Simulation summary

bare TiN(100) surface, surface Ti atom (bonded to 5 N, and to O of the adsorbate; 0.1 Å below the adsorbate-free surface's top heavy atom; one of 2 alike) beside intact adsorbed CF3COOH, surface concentration Γ = 0.86 nm⁻²
functional: r²SCAN+rVV10
remark: at best metastable, as a reacted form is lower
shortest Ti–N bond length: 2.00 Å
d_max(Ti–N): 2.28 Å
bond length between surface Ti and adsorbate O: 2.18 Å

C (Fd-3m), Re on C's site, in its lowest form at each charge
functional: hybrid DFT (HSE06)
isotropic elastic dipole in charge state -1 with the Fermi level at the VBM (positive for lattice expansion): 42.7 eV

the reaction AlH2F* → AlH2* + F* on Al/Co-terminated CoAl(110)
functional: RPBE//rev-vdW-DF2
activation barrier relative to the adsorbed reactant: 1.49 eV
ETS relative to the gas-phase reactant: -1.45 eV

gas-phase reaction SeH(NH2) → Se + NH3
functional: CCSD(T)//PBE0-D3(BJ)
remark: not checked against measurements
reaction enthalpy ΔHr at T = 298 K: 96.3 kJ mol⁻¹

Si–Si bond rupture in aqueous medium with HF as the etching species (silicon represented by the cluster Si(OH)₃–SiH₃), no further explicit waters, etchant at 1 mol/L, direct path with no adduct
functional: ωB97M-V/C-PCM//B3LYP-D4
remark: this method missed its lab check
maximum Gibbs energy rise from the reactants or any minimum to a later transition state at 25 °C: 164.5 kJ mol⁻¹
log10 of the Eyring rate constant per bond (s⁻¹) at 25 °C and 1 M etchant: -16.0

reduced-density amorphous InGaZnO₄ (ρ = 5.24 g cm⁻³), Zn atom (bonded to 4 O; 2.94 Å from the defect) at interstitial H (charge -1; as H on metal; nearest metals Ga at 1.6 Å, In at 2.7 Å, Ga at 2.7 Å, Ga at 2.9 Å and Zn at 2.9 Å)
functional: LAK on r²SCAN geometries
remark: such values missed their lab check; a learned potential made the glass; usually not the lowest form at this charge
zinc-67 quadrupolar coupling C_Q: 33.2 MHz

Si(111), with one OH on each top Si atom, surface Si atom (bonded to 4 Si; 2.4 Å below the surface's top heavy atom; one of 9 alike)
functional: r²SCAN+rVV10
remark: an idealized termination
lower end of the Si–Si bond-length range: 2.34 Å
d_max(Si–Si): 2.36 Å

dissociation of adsorbed N₂H₄ into 2 adsorbed NH₂ on Ru(0001) at a Cp precoverage of 1.3 nm⁻², surface cell area 1.59 nm²
functional: harmonic transition-state theory on r²SCAN+rVV10//rev-vdW-DF2
remark: the same calculation in rev-vdW-DF2 missed its lab check on clean surfaces' barriers; any barrier to entering the layer is left out
common logarithm of the reaction probability per surface collision from the gas phase at 300 °C, layer blocking not included: 0.0

amorphous form of In₂O₃, O atom (bonded to 3 In; 3.56 Å from the defect) at an O vacancy (charge +2; the missing O was bonded to 3 In; nearest metals In at 2.2 Å, In at 2.6 Å, In at 2.7 Å, In at 3.4 Å and In at 3.7 Å)
functional: HSE06 on r²SCAN geometries
remark: such values missed their lab check; a learned potential made the glass; includes a lasting rearrangement of the glass
¹⁷O quadrupole coupling constant (C_Q): 5.16 MHz

gaseous PbH3⁻, anion of: lead trihydride
functional: ωB97M-V//ωB97X-D3(BJ)
ground-state multiplicity: 1

alpha-quartz silicon(IV) oxide, Br_O, charge +1, atom: Si with 3 O at 1.58 to 1.59 Å and 1 Br at 2.30 Å, 2.3 Å from the defect
functional: PBEsol ΔSCF on r²SCAN geometries
remark: such values missed their lab check; the frozen core may make Si's shifts 10 to 20% too large
Si 2p core-level binding energy shift from the defect-free crystal: 1.35 eV

one HF molecule on free-standing monolayer h-BN with a triangular nine-atom hole (six B and three N) whose 9 rim atoms each carry one H
functional: r²SCAN+rVV10
remark: r2SCAN+rVV10 missed its lab check on the few such cases measured
adsorption energy (in its physisorption well on the way in, negative if bound): -0.550 eV
energy at the minimum within the aperture relative to the separated gas and sheet: -0.55 eV
adsorption energy (in its physisorption well on the way out, negative if bound): -0.450 eV